Formula  System  Method  Surface formation energy [J m-2]
alpha-SnSe  (011) surface  DFT-r2SCAN  0.24